compound & space group & theory & theoretical least direct gap [eV] \\
\hline
triclinic KBP$_{2}$O$_{7}$ & P-1, No. 2 & HSE06 hybrid DFT & 8.02 \\